First-principles data

With r2SCAN+D4, we obtain for rhombohedral CuS in R-3m a net magnetization of 0.00 μ_B/atom.
With r2SCAN+U, we obtain for monoclinic HgCu2O2 in C2/m a bulk modulus B0 of 38 GPa.
Calculations on trigonal ZnBe2Ni3 in P-3m1 with r2SCAN meta-GGA yield a bulk modulus B0 of 184 GPa.
With r2SCAN meta-GGA, we obtain for rhombohedral BeZn3Si2O8 in R3 a mean linear thermal expansion coefficient at room temperature within the full quasi-harmonic approximation (r2SCAN) of 1.9 ppm/K, a fraction of the positive contribution to thermal expansion canceled by modes with negative Grüneisen parameters at room temperature (r2SCAN) of 39 %, a minimum principal CTE α_min at room temperature (r2SCAN) of 1.1 ppm/K and a r2SCAN linear thermal expansion coefficient (LTEC) along the direction of maximum expansion at room temperature of 3.5 ppm/K.
With r2SCAN meta-GGA, we obtain for monoclinic MoCsBr4 in P2/m a net magnetization of 0.00 μ_B/atom.
With r2SCAN, of the electrons alone, at long wavelengths, we obtain for rhombohedral BiNaS2 in R-3m a n_max − n_min of 0.746 and an index of refraction of 2.762.
Calculations on cubic IrMgSrBaO6 in F-43m with r2SCAN meta-GGA yield a net magnetization of 0.00 μ_B/atom.
Calculations on a (10-13)-oriented surface of rocksaline MoMgN2 with r2SCAN meta-GGA yield a surface formation energy of 2.78 J/m².
With Boltzmann equation in r2SCAN, we obtain for cubic HfBa4As4 in P-43n (temperature: 300) a r2SCAN BTE lattice thermal conductivity at room temperature, averaged over x, y and z of 0.93 W/(m K), a lattice thermal conductivity along the least conductive direction at room temperature (BTE, r2SCAN) of 0.93 W/(m K), an anisotropy factor κ_lat(max)/κ_lat(min) at room temperature from the BTE with the r2SCAN meta-GGA of 1.00, a mode-averaged phonon linewidth normalized by frequency at room temperature with the r2SCAN meta-GGA of 2.6 % and a relative coherence contribution to the lattice thermal conductivity at room temperature (r2SCAN) of 26 %.
Calculations on a (103)-oriented surface of tetragonal AlZn2CuS4 in I-4 with r2SCAN meta-GGA yield a surface formation energy of 0.71 J/m².
With r2SCAN with independent particles and HSE06's gap, at long wavelengths, we obtain for tetragonal AlIn2CuLi2Te6 in I-42d (gap: HSE06, wavelength: 248, thickness: 500) a long-wavelength refractive index (IPA) of 2.66 and a zero-frequency birefringence at the independent-particle level of 0.008.
Calculations on InHfN2 in R-3m with r2SCAN meta-GGA yield a mass density of 10.00 g/cm³, an energy relative to the most stable decomposition products of 389 meV/atom, a cohesive energy Ec of 5.32 eV/atom and a DOS(EF) of 0.39 per eV per atom.
Calculations on trigonal Mg2AsI3Br4 in P-3 with r2SCAN with independent particles and HSE06's gap, at long wavelengths yield a zero-frequency birefringence at the independent-particle level of 0.137 and a long-wavelength refractive index (IPA) of 1.94.
With HSE06 with spin-orbit coupling where it matters, averaged at 300 K, over all directions, we obtain for monoclinic FeTl3S4 in C2 (carriers: holes) (remark: without spin-orbit coupling) an average hole effective mass (HSE06) of 0.99 m0.
Calculations on orthorhombic SnAg2BaSe4 in I222 with HSE06 hybrid DFT yield a calculated minimum direct band gap of 1.23 eV.
With HSE06 hybrid DFT, we obtain for CuB6AsSe in Pmna a calculated bandgap of 1.24 eV.